Relaxed structures from a DFT study of Mn substituting for Si at the coincidence interface of Si-terminated NiSi2(111) with O-terminated α-quartz SiO2(0001)

They can include metastable forms and reference structures, such as a clean host or a free molecule. Learned potentials proposed many of the starting structures, and made any amorphous part.

A periodic cell (MnNi37O48Si93, net moment 4.1 μB), relaxed in r2SCAN with the first 33 atoms held:
179
Lattice="9.52 3.2978 0 -7.616 6.5957 0 -0.1953 -0.3357 27.5296" pbc="T T T"
Si -4.753 6.442 22.61
Si -0.022 7.899 22.603
Si -1.244 3.285 22.786
Si 3.394 4.51 22.949
O 3.27 1.289 23.214
O 0.032 6.485 23.381
O -1.68 4.636 23.582
O -0.311 2.35 23.738
O 7.643 2.522 23.679
O -5.038 5.407 23.823
O 2.839 5.8 23.769
O 3.867 3.497 24.172
Si -0.934 5.776 24.534
Si 3.783 1.877 24.675
Si 0.15 2.378 25.323
Si 2.154 5.787 25.291
Si 0.15 8.963 25.319
Si -5.512 5.615 25.396
Si 5.957 5.669 25.535
Ni -1.815 7.686 25.906
Ni 2.075 1.288 26.141
Ni 4.016 4.518 26.146
Ni 0.282 4.607 26.116
Ni 2.062 7.893 26.2
Ni -1.741 1.216 26.251
Ni -3.65 4.499 26.314
Si 5.871 3.309 26.742
Si 0.188 0.184 26.756
Si 2.116 3.443 26.841
Si -1.652 3.479 26.819
Si -3.659 6.703 26.821
Si 3.953 6.721 26.774
Si 0.157 6.785 26.802
Si -1.568 8.108 0.73
Si -1.534 1.555 0.929
Si 2.278 1.571 0.864
Si 4.181 4.794 0.85
Si 0.409 4.859 0.853
Si 2.272 8.159 0.9
Si -3.394 4.878 0.968
Ni 6.084 3.695 1.643
Ni 4.194 7.01 1.638
Ni 0.371 0.466 1.705
Ni 2.288 3.749 1.745
Ni -1.489 3.752 1.72
Ni -3.451 7.062 1.728
Ni 0.352 7.059 1.673
Si -5.358 5.927 2.422
Si 6.101 5.917 2.395
Si -1.528 5.963 2.435
Si 2.264 5.958 2.413
Si 0.372 9.239 2.423
Si 0.389 2.644 2.46
Si 4.184 2.641 2.454
Si 0.344 0.442 4.019
Si -1.531 3.74 4.02
Si 2.28 3.722 4.038
Si 6.066 3.711 3.967
Si -3.464 7.016 4.021
Si 0.363 7.035 3.983
Si 4.165 7.013 3.971
Ni 6.072 5.912 4.726
Ni 0.359 2.638 4.806
Ni 4.187 2.607 4.806
Ni -5.395 5.891 4.775
Ni -1.537 5.942 4.769
Ni 2.265 5.943 4.759
Ni 0.351 9.223 4.766
Si -1.572 1.53 5.538
Si 2.26 1.486 5.539
Si -3.458 4.817 5.496
Si 4.165 4.83 5.506
Si 0.382 4.854 5.561
Si -1.529 8.113 5.594
Si 2.231 8.106 5.607
Si 4.165 2.537 7.131
Si 0.341 2.612 7.122
Si -1.51 5.938 7.105
Si 5.966 5.947 7.147
Si 0.311 9.209 7.112
Si -5.416 5.761 7.211
Si 2.344 5.959 7.18
Ni -3.39 4.856 7.741
Ni -1.591 1.516 7.823
Ni 2.228 1.454 7.816
Ni 4.155 4.693 7.764
Ni 0.392 4.84 7.851
Ni -1.527 8.083 7.95
Ni 2.099 8.105 7.929
Si -1.555 3.726 8.535
Si 0.315 0.397 8.61
Si 2.254 3.68 8.567
Si 6.041 3.688 8.641
Si -3.456 6.982 8.62
Si 0.312 6.979 8.878
Ni 4.154 6.99 8.861
Si 2.253 1.484 10.148
Si -3.57 4.7 10.053
Si 4.154 4.985 10.067
Si -1.58 1.391 10.161
Si 0.285 4.809 10.213
Si 2.377 7.99 10.303
Si -1.558 8.029 10.425
Ni -1.599 3.594 10.731
Ni 2.259 3.734 10.799
Ni 0.362 0.36 10.872
Ni 5.968 3.716 10.896
Ni -3.531 6.934 10.853
Ni 0.322 6.912 11.331
Si 0.377 2.589 11.519
Ni 4.253 7.061 11.452
Si 4.071 2.492 11.62
Si 2.221 5.826 11.7
Si 7.923 2.709 11.835
Si 6.182 5.821 11.761
Si -5.387 6.008 11.777
Ni 4.067 4.773 12.483
Mn -2.989 5.075 12.515
Si -1.255 3.213 13.07
Si -0.394 5.683 13.424
Si 4.037 6.667 13.68
Si 8.109 4.113 13.808
Si 3.711 3.073 13.882
O -1.714 6.432 14.169
O 2.881 7.586 14.413
O -0.161 0.153 14.64
O 2.229 3.065 14.586
O 0.639 5.261 14.644
O 4.625 2.095 14.819
O 5.285 6.641 14.76
O 6.868 4.334 14.872
Si -2.172 7.43 15.404
Si 2.555 8.857 15.39
Si 1.331 4.058 15.505
Si 6.059 5.509 15.654
O -5.568 6.136 15.946
O -0.849 7.969 16.134
O 0.212 3.123 16.219
O -2.424 3.092 16.517
O 4.953 4.729 16.529
O -3.068 6.595 16.457
O 2.29 4.776 16.591
O 1.679 8.361 16.647
Si -4.511 6.336 17.15
Si -1.013 3.224 17.287
Si 0.217 8.24 17.314
Si 3.644 4.762 17.479
O 2.658 1.031 18.018
O -0.878 4.667 17.974
O 7.43 2.994 18.111
O -4.425 5.036 18.117
O 0.272 7.012 18.343
O -0.977 2.066 18.403
O 3.678 3.449 18.403
O 3.688 6.099 18.355
Si 3.084 2.133 19.122
Si -0.299 5.699 19.068
Si 4.295 7.361 19.147
Si 7.857 4.126 19.19
O 3.052 8.177 19.753
O 0.929 5.046 19.906
O 4.264 1.528 20.042
O 1.759 2.541 19.961
O 6.538 4.563 20.029
O -1.557 6.107 19.981
O -0.544 0.274 20.196
O -4.25 3.522 20.326
Si 1.135 3.742 20.859
Si -2.454 7.081 20.89
Si 2.277 9.035 20.87
Si 5.833 5.528 21.135
O -0.343 3.459 21.443
O -3.475 6.085 21.678
O 1.286 8.03 21.666
O -6.132 6.492 21.768
O -1.431 7.966 21.793
O 4.605 4.814 21.924
O 2.159 3.961 22.081
O -2.62 2.616 22.279

A periodic cell (Ni37O48Si94), relaxed in r2SCAN with the first 33 atoms held:
179
Lattice="9.52 3.2978 0 -7.616 6.5957 0 -0.1953 -0.3357 27.5296" pbc="T T T"
Si -4.753 6.442 22.61
Si -0.022 7.899 22.603
Si -1.244 3.285 22.786
Si 3.394 4.51 22.949
O 3.27 1.289 23.214
O 0.032 6.485 23.381
O -1.68 4.636 23.582
O -0.311 2.35 23.738
O 7.643 2.522 23.679
O -5.038 5.407 23.823
O 2.839 5.8 23.769
O 3.867 3.497 24.172
Si -0.934 5.776 24.534
Si 3.783 1.877 24.675
Si 0.15 2.378 25.323
Si 2.154 5.787 25.291
Si 0.15 8.963 25.319
Si -5.512 5.615 25.396
Si 5.957 5.669 25.535
Ni -1.815 7.686 25.906
Ni 2.075 1.288 26.141
Ni 4.016 4.518 26.146
Ni 0.282 4.607 26.116
Ni 2.062 7.893 26.2
Ni -1.741 1.216 26.251
Ni -3.65 4.499 26.314
Si 5.871 3.309 26.742
Si 0.188 0.184 26.756
Si 2.116 3.443 26.841
Si -1.652 3.479 26.819
Si -3.659 6.703 26.821
Si 3.953 6.721 26.774
Si 0.157 6.785 26.802
Si -1.586 8.115 0.728
Si 4.158 4.804 0.848
Si 0.387 4.869 0.85
Si -1.56 1.565 0.927
Si 2.255 1.579 0.863
Si 2.247 8.17 0.897
Si -3.418 4.887 0.967
Ni 6.056 3.705 1.639
Ni 4.166 7.022 1.633
Ni 0.343 0.478 1.701
Ni -1.514 3.763 1.718
Ni 2.261 3.76 1.739
Ni -3.475 7.072 1.72
Ni 0.327 7.07 1.67
Si 4.154 2.651 2.446
Si -5.386 5.94 2.412
Si 6.072 5.929 2.387
Si -1.555 5.975 2.429
Si 2.236 5.968 2.409
Si 0.34 9.251 2.417
Si 0.362 2.656 2.456
Si 0.296 0.459 4.014
Si 2.234 3.739 4.03
Si 6.018 3.73 3.96
Si -1.573 3.757 4.013
Si -3.507 7.036 4.011
Si 4.117 7.032 3.963
Si 0.32 7.053 3.978
Ni 6.021 5.933 4.714
Ni 4.136 2.626 4.795
Ni 0.315 2.654 4.803
Ni -5.44 5.914 4.76
Ni -1.581 5.961 4.76
Ni 2.218 5.958 4.754
Ni 0.296 9.243 4.757
Si 2.213 1.504 5.539
Si -1.624 1.553 5.526
Si -3.507 4.839 5.474
Si 4.116 4.847 5.499
Si 0.333 4.873 5.556
Si -1.586 8.134 5.586
Si 2.18 8.128 5.582
Si 0.284 2.637 7.118
Si 4.096 2.564 7.119
Si -1.569 5.964 7.094
Si 5.899 5.971 7.123
Si 0.238 9.239 7.101
Si -5.482 5.795 7.188
Si 2.276 5.983 7.17
Ni -3.456 4.886 7.713
Ni 2.173 1.476 7.821
Ni -1.665 1.555 7.809
Ni 4.087 4.716 7.757
Ni 0.323 4.862 7.847
Ni -1.604 8.111 7.939
Ni 2.031 8.138 7.889
Si -1.621 3.758 8.54
Si 0.24 0.426 8.573
Si 2.183 3.707 8.57
Si 5.969 3.718 8.62
Si -3.517 7.002 8.637
Si 0.248 7.008 8.838
Ni 4.054 7.008 8.841
Si -3.689 4.677 9.957
Si -1.682 1.439 10.138
Si 2.176 1.515 10.15
Si 4.072 5.023 10.066
Si 0.196 4.845 10.219
Si 2.312 8.004 10.265
Si -1.641 8.03 10.406
Ni 0.25 0.417 10.816
Ni -1.718 3.638 10.755
Ni 2.171 3.761 10.806
Ni 5.875 3.72 10.866
Ni -3.62 6.9 10.894
Ni 0.291 6.976 11.245
Si 0.273 2.628 11.523
Ni 4.221 7.089 11.495
Si 3.994 2.504 11.59
Si 2.148 5.856 11.723
Si -5.588 6.044 11.741
Si 7.841 2.752 11.796
Si 6.113 5.77 11.81
Si -3.28 5.046 12.289
Ni 4.006 4.784 12.477
Si -1.35 3.351 13.082
Si -0.349 5.632 13.577
Si 4.032 6.622 13.744
Si 8.111 4.153 13.777
Si 3.726 3.038 13.856
O -1.357 6.595 14.436
O 2.912 7.61 14.418
O -0.128 0.177 14.546
O 2.273 2.937 14.606
O 4.735 2.13 14.746
O 0.801 5.175 14.668
O 6.916 4.322 14.896
O 5.222 6.525 14.863
Si 2.356 8.803 15.384
Si 1.443 3.972 15.544
Si -2.271 7.422 15.485
Si 6.119 5.475 15.725
O -3.435 6.47 16.086
O 0.304 3.094 16.297
O -5.992 6.032 16.337
O 1.162 8.193 16.267
O -2.337 3.115 16.495
O 2.458 4.678 16.584
O 5.125 4.67 16.704
O -1.406 7.953 16.731
Si -4.643 6.339 17.154
Si -0.954 3.287 17.309
Si 0.023 8.251 17.401
Si 3.75 4.767 17.549
O 2.764 1.143 17.943
O -0.814 4.779 17.901
O 7.566 3.101 18.108
O -4.365 5.13 18.208
O 3.72 6.188 18.294
O -0.966 2.206 18.505
O 0.337 7.105 18.492
O 3.726 3.544 18.587
Si 3.128 2.155 19.149
Si -0.256 5.73 19.087
Si 7.894 4.213 19.23
Si 4.304 7.415 19.159
O 3.035 8.226 19.73
O 0.955 5.007 19.89
O 4.281 1.483 20.048
O 1.776 2.495 19.983
O 6.536 4.599 20.032
O -1.53 6.059 20.015
O -0.54 0.342 20.259
O -4.29 3.539 20.357
Si 1.145 3.712 20.859
Si -2.44 7.046 20.9
Si 2.268 9.06 20.874
Si 5.822 5.545 21.145
O -0.337 3.45 21.446
O -3.469 6.066 21.696
O 1.282 8.04 21.66
O -6.129 6.491 21.775
O -1.431 7.954 21.796
O 4.609 4.811 21.932
O 2.162 3.953 22.084
O -2.627 2.627 22.287

A periodic cell (MnNi37O48Si93, net moment 4.4 μB), relaxed in r2SCAN with the first 33 atoms held:
179
Lattice="9.52 3.2978 0 -7.616 6.5957 0 -0.1953 -0.3357 27.5296" pbc="T T T"
Si -4.753 6.442 22.61
Si -0.022 7.899 22.603
Si -1.244 3.285 22.786
Si 3.394 4.51 22.949
O 3.27 1.289 23.214
O 0.032 6.485 23.381
O -1.68 4.636 23.582
O -0.311 2.35 23.738
O 7.643 2.522 23.679
O -5.038 5.407 23.823
O 2.839 5.8 23.769
O 3.867 3.497 24.172
Si -0.934 5.776 24.534
Si 3.783 1.877 24.675
Si 0.15 2.378 25.323
Si 2.154 5.787 25.291
Si 0.15 8.963 25.319
Si -5.512 5.615 25.396
Si 5.957 5.669 25.535
Ni -1.815 7.686 25.906
Ni 2.075 1.288 26.141
Ni 4.016 4.518 26.146
Ni 0.282 4.607 26.116
Ni 2.062 7.893 26.2
Ni -1.741 1.216 26.251
Ni -3.65 4.499 26.314
Si 5.871 3.309 26.742
Si 0.188 0.184 26.756
Si 2.116 3.443 26.841
Si -1.652 3.479 26.819
Si -3.659 6.703 26.821
Si 3.953 6.721 26.774
Si 0.157 6.785 26.802
Si -1.553 8.127 0.724
Si 4.19 4.812 0.845
Si 0.416 4.879 0.847
Si -1.518 1.573 0.925
Si 2.291 1.586 0.859
Si 2.283 8.176 0.896
Si -3.379 4.896 0.964
Ni 6.095 3.723 1.639
Ni 4.209 7.029 1.636
Ni 0.389 0.483 1.701
Ni -1.477 3.767 1.718
Ni 2.297 3.769 1.726
Ni -3.428 7.087 1.711
Ni 0.363 7.079 1.675
Si 0.406 2.665 2.45
Si 4.194 2.667 2.434
Si 6.116 5.942 2.398
Si -5.331 5.952 2.402
Si -1.514 5.978 2.426
Si 2.279 5.976 2.398
Si 0.384 9.264 2.407
Si 0.379 0.467 4.009
Si -1.504 3.768 4.015
Si 2.295 3.758 4.014
Si 6.085 3.76 3.958
Si 4.192 7.048 3.965
Si -3.426 7.058 4
Si 0.382 7.071 3.978
Ni -5.331 5.933 4.744
Ni 2.284 5.975 4.738
Ni 6.094 5.96 4.741
Ni 0.367 9.27 4.742
Ni 0.393 2.661 4.792
Ni 4.199 2.657 4.77
Ni -1.515 5.966 4.757
Si 2.295 1.519 5.529
Si -1.541 1.576 5.533
Si -3.422 4.856 5.529
Si 0.407 4.879 5.532
Si 4.186 4.869 5.493
Si -1.518 8.153 5.535
Si 2.276 8.161 5.515
Si 0.381 2.649 7.11
Si 4.189 2.603 7.092
Si -1.483 5.964 7.089
Si 0.344 9.274 7.077
Si -5.333 5.82 7.178
Si 2.379 6.012 7.154
Si 6.004 6.014 7.165
Ni 4.189 4.756 7.745
Ni 2.281 1.496 7.807
Ni -1.549 1.574 7.821
Ni -3.332 4.906 7.805
Ni 0.421 4.87 7.816
Ni 2.185 8.196 7.782
Ni -1.517 8.134 7.851
Si 2.308 3.727 8.54
Si 0.351 0.449 8.577
Si -1.508 3.762 8.583
Si 6.071 3.751 8.576
Si -3.41 7.028 8.641
Si 0.392 7.063 8.639
Ni 4.182 7.055 8.827
Si 2.317 1.53 10.139
Si 4.199 5.046 10.092
Si 2.418 8.088 10.142
Si -1.558 1.504 10.19
Si -3.556 4.709 10.204
Si 0.345 4.883 10.157
Si -1.521 8.128 10.248
Ni 0.422 0.429 10.817
Ni -1.517 3.723 10.817
Ni 5.973 3.715 10.8
Ni 2.267 3.779 10.763
Ni -3.419 6.972 10.915
Ni 0.427 7.125 10.909
Ni 4.127 7.065 11.393
Si 0.461 2.63 11.531
Si 4.116 2.579 11.547
Si 7.949 2.781 11.721
Si -1.453 5.927 11.667
Si 2.117 5.892 11.697
Si -5.342 5.981 11.677
Mn 6.162 5.875 11.979
Ni 3.901 4.727 12.466
Si -1.157 3.042 13.103
Si 4.032 6.636 13.643
Si 8.113 4.038 13.769
Si 3.71 3.072 13.908
Si -0.878 5.24 13.887
O 2.924 7.508 14.494
O -0.13 0.071 14.553
O 0.597 5.141 14.622
O 5.359 6.533 14.637
O 4.659 1.979 14.659
O 2.269 2.991 14.68
O 6.868 4.227 14.854
O -1.792 6.151 14.858
Si 2.186 8.643 15.4
Si 1.337 4.013 15.539
Si 6.082 5.438 15.617
Si -2.594 7.319 15.624
O 0.81 8.073 16.032
O -3.923 6.609 16.173
O 0.252 3.076 16.307
O -2.391 3.02 16.476
O 4.945 4.705 16.499
O 2.29 4.819 16.571
O -6.373 5.799 16.608
O -1.694 7.886 16.834
Si -1.021 3.216 17.313
Si -4.971 6.166 17.306
Si -0.177 8.181 17.307
Si 3.639 4.651 17.456
O -0.906 4.693 17.944
O 7.471 3.039 18.012
O -4.462 4.857 18.127
O 3.595 3.219 18.189
O 2.436 0.81 18.309
O 0.273 7.05 18.366
O -1.025 2.115 18.485
O 3.726 5.862 18.501
Si -0.33 5.723 19.054
Si 3.014 2.055 19.152
Si 7.892 4.082 19.177
Si 4.325 7.184 19.205
O 3.096 7.997 19.84
O 0.889 5.083 19.911
O -1.604 6.127 19.945
O 1.749 2.607 19.983
O -0.452 0.177 20.076
O 4.24 1.565 20.08
O 6.598 4.419 20.106
O -4.141 3.424 20.338
Si 1.113 3.792 20.872
Si -2.47 7.093 20.89
Si 2.314 8.967 20.855
Si 5.887 5.427 21.168
O -0.365 3.481 21.44
O -3.471 6.083 21.685
O -6.118 6.472 21.743
O 1.285 8.03 21.675
O -1.428 7.96 21.788
O 4.617 4.762 21.928
O 2.132 4.003 22.096
O -2.599 2.55 22.326

A periodic cell (MnNi37O48Si93, net moment 4.6 μB), relaxed in r2SCAN with the first 33 atoms held:
179
Lattice="9.52 3.2978 0 -7.616 6.5957 0 -0.1953 -0.3357 27.5296" pbc="T T T"
Si -4.753 6.442 22.61
Si -0.022 7.899 22.603
Si -1.244 3.285 22.786
Si 3.394 4.51 22.949
O 3.27 1.289 23.214
O 0.032 6.485 23.381
O -1.68 4.636 23.582
O -0.311 2.35 23.738
O 7.643 2.522 23.679
O -5.038 5.407 23.823
O 2.839 5.8 23.769
O 3.867 3.497 24.172
Si -0.934 5.776 24.534
Si 3.783 1.877 24.675
Si 0.15 2.378 25.323
Si 2.154 5.787 25.291
Si 0.15 8.963 25.319
Si -5.512 5.615 25.396
Si 5.957 5.669 25.535
Ni -1.815 7.686 25.906
Ni 2.075 1.288 26.141
Ni 4.016 4.518 26.146
Ni 0.282 4.607 26.116
Ni 2.062 7.893 26.2
Ni -1.741 1.216 26.251
Ni -3.65 4.499 26.314
Si 5.871 3.309 26.742
Si 0.188 0.184 26.756
Si 2.116 3.443 26.841
Si -1.652 3.479 26.819
Si -3.659 6.703 26.821
Si 3.953 6.721 26.774
Si 0.157 6.785 26.802
Si -1.547 8.129 0.724
Si 4.197 4.817 0.845
Si 0.424 4.882 0.848
Si -1.508 1.578 0.927
Si 2.299 1.588 0.859
Si 2.289 8.18 0.894
Si -3.372 4.9 0.963
Ni 6.106 3.726 1.636
Ni 4.213 7.035 1.635
Ni 0.4 0.487 1.701
Ni -1.468 3.774 1.719
Ni 2.306 3.773 1.728
Ni -3.419 7.088 1.713
Ni 0.371 7.081 1.676
Si 0.415 2.669 2.449
Si 4.205 2.67 2.431
Si 6.122 5.947 2.392
Si -5.322 5.956 2.406
Si -1.505 5.983 2.433
Si 2.287 5.981 2.4
Si 0.396 9.268 2.405
Si 0.394 0.474 4.009
Si -1.492 3.778 4.015
Si 2.31 3.763 4.017
Si 6.101 3.765 3.955
Si -3.412 7.062 4.004
Si 0.397 7.075 3.979
Si 4.199 7.058 3.963
Ni 2.297 5.978 4.744
Ni 6.103 5.969 4.725
Ni 0.385 9.274 4.737
Ni 0.405 2.668 4.787
Ni 4.218 2.662 4.769
Ni -5.319 5.942 4.754
Ni -1.5 5.975 4.77
Si 2.311 1.531 5.527
Si -1.534 1.583 5.516
Si -3.409 4.861 5.532
Si 0.421 4.885 5.543
Si 4.203 4.875 5.487
Si -1.497 8.164 5.546
Si 2.291 8.165 5.519
Si 4.211 2.606 7.093
Si 0.402 2.653 7.105
Si -1.458 5.986 7.104
Si 6.009 6.028 7.149
Si 0.376 9.282 7.075
Si -5.313 5.83 7.189
Si 2.394 6.021 7.166
Ni 4.203 4.759 7.74
Ni 2.305 1.51 7.805
Ni -1.55 1.592 7.79
Ni -3.31 4.914 7.81
Ni 0.443 4.874 7.83
Ni 2.21 8.198 7.785
Ni -1.483 8.16 7.868
Si 0.373 0.457 8.555
Si 2.32 3.722 8.561
Si -1.491 3.77 8.565
Si 6.093 3.768 8.594
Si -3.392 7.049 8.622
Si 0.428 7.073 8.66
Ni 4.198 7.064 8.842
Si 4.171 5.051 10.044
Si -1.523 1.513 10.124
Si 2.34 1.507 10.178
Si -3.525 4.782 10.22
Si 0.392 4.894 10.174
Si 2.51 8.113 10.217
Si -1.448 8.206 10.267
Ni 0.385 0.467 10.777
Ni -1.484 3.716 10.791
Ni 2.298 3.794 10.792
Ni 6.013 3.829 10.846
Ni -3.307 7.025 10.869
Ni 0.475 7.126 10.925
Ni 4.282 7.047 11.412
Si 0.455 2.617 11.575
Si 4.137 2.571 11.571
Si -1.419 5.944 11.637
Si 8.005 2.784 11.728
Si 2.222 5.925 11.693
Si 6.223 5.923 11.741
Mn -5.318 6.088 12.03
Ni 4.069 4.761 12.464
Si -1.344 3.023 13.091
Si 4.081 6.734 13.645
Si 8.074 4.032 13.791
Si 3.74 3.098 13.909
Si -0.959 5.222 13.858
O 2.899 7.561 14.469
O -0.14 0.106 14.572
O 2.266 3.007 14.623
O 0.527 5.072 14.562
O 4.655 2.001 14.701
O -1.828 6.16 14.845
O 5.29 6.565 14.756
O 6.838 4.228 14.877
Si 2.159 8.662 15.41
Si 1.315 3.995 15.501
Si -2.614 7.321 15.639
Si 6.051 5.436 15.651
O 0.778 8.081 16.018
O -3.957 6.612 16.168
O 0.253 3.051 16.293
O -2.394 3.002 16.495
O 4.94 4.673 16.541
O 2.273 4.821 16.518
O -6.404 5.802 16.625
O -1.71 7.851 16.863
Si -1.014 3.196 17.311
Si -4.99 6.151 17.311
Si -0.19 8.168 17.314
Si 3.598 4.641 17.445
O -0.891 4.675 17.94
O 7.463 3.024 18.019
O -4.482 4.826 18.104
O 3.527 3.207 18.172
O 2.429 0.777 18.336
O 0.287 7.034 18.357
O -1.011 2.097 18.484
O 3.673 5.851 18.495
Si -0.323 5.71 19.05
Si 2.998 2.039 19.158
Si 7.894 4.07 19.179
Si 4.306 7.163 19.193
O 3.098 7.991 19.845
O 0.894 5.069 19.907
O -1.6 6.126 19.934
O 1.741 2.581 20.006
O -0.451 0.165 20.076
O 4.249 1.571 20.067
O 6.603 4.407 20.111
O -4.149 3.4 20.313
Si 1.113 3.783 20.876
Si -2.467 7.093 20.881
Si 2.317 8.96 20.858
Si 5.887 5.42 21.164
O -0.367 3.483 21.441
O -3.474 6.088 21.676
O -6.119 6.47 21.745
O 1.288 8.024 21.68
O -1.425 7.957 21.782
O 4.617 4.759 21.928
O 2.132 4.003 22.098
O -2.602 2.557 22.319

A periodic cell (MnNi37O48Si93, net moment 4.6 μB), relaxed in r2SCAN with the first 33 atoms held:
179
Lattice="9.52 3.2978 0 -7.616 6.5957 0 -0.1953 -0.3357 27.5296" pbc="T T T"
Si -4.753 6.442 22.61
Si -0.022 7.899 22.603
Si -1.244 3.285 22.786
Si 3.394 4.51 22.949
O 3.27 1.289 23.214
O 0.032 6.485 23.381
O -1.68 4.636 23.582
O -0.311 2.35 23.738
O 7.643 2.522 23.679
O -5.038 5.407 23.823
O 2.839 5.8 23.769
O 3.867 3.497 24.172
Si -0.934 5.776 24.534
Si 3.783 1.877 24.675
Si 0.15 2.378 25.323
Si 2.154 5.787 25.291
Si 0.15 8.963 25.319
Si -5.512 5.615 25.396
Si 5.957 5.669 25.535
Ni -1.815 7.686 25.906
Ni 2.075 1.288 26.141
Ni 4.016 4.518 26.146
Ni 0.282 4.607 26.116
Ni 2.062 7.893 26.2
Ni -1.741 1.216 26.251
Ni -3.65 4.499 26.314
Si 5.871 3.309 26.742
Si 0.188 0.184 26.756
Si 2.116 3.443 26.841
Si -1.652 3.479 26.819
Si -3.659 6.703 26.821
Si 3.953 6.721 26.774
Si 0.157 6.785 26.802
Si -1.543 8.113 0.722
Si 4.202 4.797 0.841
Si 0.43 4.862 0.845
Si -1.503 1.555 0.922
Si 2.306 1.568 0.857
Si 2.299 8.159 0.893
Si -3.364 4.871 0.961
Ni 6.109 3.705 1.629
Ni 4.222 7.009 1.631
Ni 0.406 0.465 1.695
Ni -1.459 3.746 1.712
Ni 2.313 3.749 1.72
Ni -3.411 7.059 1.704
Ni 0.381 7.062 1.666
Si 0.424 2.644 2.444
Si 4.211 2.639 2.416
Si -5.315 5.928 2.395
Si 6.133 5.921 2.387
Si -1.492 5.956 2.416
Si 2.294 5.954 2.391
Si 0.4 9.245 2.393
Si 6.106 3.723 3.945
Si 0.404 0.434 4.001
Si -1.474 3.732 4.006
Si 2.322 3.718 4.005
Si -3.398 7.008 3.99
Si 0.411 7.04 3.967
Si 4.214 7.011 3.955
Ni 4.225 2.599 4.746
Ni -5.309 5.89 4.733
Ni -1.473 5.929 4.745
Ni 2.308 5.935 4.73
Ni 6.121 5.924 4.72
Ni 0.39 9.24 4.722
Ni 0.423 2.626 4.784
Si 4.216 4.818 5.45
Si -1.515 1.542 5.518
Si 2.321 1.473 5.519
Si -3.386 4.819 5.502
Si 0.441 4.838 5.541
Si -1.483 8.113 5.523
Si 2.295 8.123 5.498
Si 4.221 2.512 7.067
Si 0.422 2.597 7.1
Si -1.422 5.921 7.076
Si 2.419 5.962 7.142
Si 6.023 5.963 7.135
Si 0.375 9.233 7.054
Si -5.301 5.753 7.157
Ni 4.215 4.65 7.684
Ni 2.309 1.426 7.799
Ni -1.515 1.535 7.8
Ni 0.465 4.812 7.84
Ni -3.271 4.867 7.771
Ni -1.467 8.085 7.843
Ni 2.196 8.154 7.763
Si 2.338 3.65 8.548
Si 0.386 0.393 8.572
Si -1.468 3.711 8.566
Si 6.119 3.7 8.553
Si -3.372 6.989 8.613
Si 0.435 7.004 8.646
Ni 4.217 6.971 8.614
Si 4.203 4.927 9.953
Si -1.458 1.44 10.148
Si -3.471 4.699 10.106
Si 2.484 8.015 10.102
Si 2.359 1.453 10.151
Si 0.422 4.83 10.207
Si -1.413 8.1 10.243
Ni 0.48 0.354 10.826
Ni -1.494 3.663 10.805
Ni 2.313 3.693 10.788
Ni 6.092 3.73 10.792
Ni -3.343 6.936 10.884
Ni 0.515 7.055 10.921
Ni 4.286 6.936 11.12
Si 4.224 2.524 11.467
Si 0.448 2.563 11.601
Si -5.267 5.871 11.649
Si -1.398 5.902 11.652
Si 2.313 5.876 11.701
Si 8.037 2.721 11.775
Si 6.182 5.84 11.752
Ni 4.186 4.594 12.322
Si -1.366 3.02 13.099
Mn 4.035 6.833 13.614
Si 8.029 4.042 13.842
Si -1.014 5.229 13.902
Si 3.809 3.303 14.08
O 2.698 7.741 14.539
O 4.586 1.975 14.605
O 0.459 5.114 14.625
O -0.185 0.316 14.704
O 2.328 3.204 14.747
O -3.954 3.327 14.711
O 6.76 4.173 14.877
O -1.932 6.147 14.856
Si 2.05 8.81 15.491
Si 1.246 4.075 15.602
Si 6.029 5.434 15.645
Si -2.728 7.325 15.62
O 0.614 8.268 16.03
O -4.096 6.662 16.138
O 0.186 3.057 16.295
O 4.741 4.681 16.341
O -2.452 2.786 16.706
O 2.113 4.888 16.704
O -6.549 5.897 16.772
O -1.851 7.884 16.853
Si -5.074 6.192 17.332
Si -0.33 8.211 17.321
Si -1.033 3.115 17.384
Si 3.547 4.665 17.445
O -0.946 4.603 18.004
O 7.308 3.021 18.116
O 3.546 3.216 18.149
O -4.51 4.863 18.09
O 0.187 7.015 18.279
O 2.447 0.797 18.394
O 3.782 5.833 18.51
O -0.899 2.018 18.552
Si -0.374 5.709 19.038
Si 3.008 2.082 19.169
Si 7.876 4.048 19.226
Si 4.334 7.184 19.195
O 0.856 5.127 19.929
O -1.644 6.155 19.917
O 3.091 7.955 19.852
O 1.745 2.652 19.988
O -0.502 0.088 20.122
O 4.242 1.635 20.113
O 6.607 4.459 20.149
O -4.126 3.461 20.341
Si 1.099 3.827 20.875
Si -2.48 7.123 20.883
Si 2.32 8.919 20.876
Si 5.881 5.465 21.184
O -0.376 3.488 21.44
O -3.469 6.105 21.683
O -6.115 6.456 21.741
O 1.319 7.979 21.725
O -1.415 7.969 21.779
O 4.606 4.789 21.93
O 2.119 4.018 22.106
O -2.618 2.57 22.36
